When ordered TiPtGe0.5Si0.5 (space group P-4m2, tetragonal) is calculated with SevenNet-l3i5 (machine-learned potential), the elastic tensor component C44 is 48.66 GPa, the polycrystalline Poisson's ratio ν (Hill average) is 0.378, the isotropic aggregate VP is 4.672 km s⁻¹, the isotropic aggregate VS is 2.069 km s⁻¹ and the θD^el is 267.8 K.
We ran PET-OMAD-S (machine-learned potential) on AsIn2N (space group P-4m2, tetragonal) and found that its elastic tensor component C44 is 35.35 GPa, its polycrystalline Poisson's ratio ν (Hill average) is 0.354, its Vickers hardness predicted by an empirical model is 4.101 GPa, its isotropic aggregate VP is 4.375 km s⁻¹, its isotropic aggregate VS is 2.080 km s⁻¹ and its θD^el is 252.2 K.